DFT results

With DFT-r2SCAN, we obtain for Zr3MnOs2 (space group P4/mmm) (remark: the magnetic order is undecided) a largest atomic moment of 3.39 μB, a magnetisation of 0.23 T, a size of the spin polarisation at Fermi level of 26 % and a lead of parallel spins over the best other order of 2 meV per magnetic atom.
Calculations on La3FeO5 (space group Pmmm) with r²SCAN+U yield a largest atomic moment of 2.85 μB, a magnetisation of 0.00 T and a lead of parallel spins over the best other order of -38 meV per magnetic atom.
With DFT-r2SCAN, we obtain for Cr3MnB2 (space group F222) a largest atomic moment of 2.30 μB, a magnetisation of 0.00 T, a size of the spin polarisation at Fermi level of 0.0 % and a lead of parallel spins over the best other order of -136 meV per magnetic atom.
With r²SCAN+rVV10, we obtain for CrSeI (space group Pmmn) (remark: the magnetic order is undecided) a largest atomic moment of 2.94 μB, a magnetisation of 0.43 T and a lead of parallel spins over the best other order of 0.0 meV per magnetic atom.